compound, symmetry, theory, elastic constant C44 [GPa]
V6AlSiC4, "P-6m2, no. 187", PET-OMat-S (machine-learned potential), 165.2